Calculated properties

Within r²SCAN+rVV10, Nb$_{3}$VSe$_{6}$(0001) surface [P6$_{3}$22, No. 182] is found to have a work function Φ of 3.84 eV. Within DFT (r2SCAN), a (211) slab of LaAl$_{3}$ (lanthanum trialuminide) [Pm$\bar{3}$m, No. 221] is found to have a work function Φ of 3.51 eV.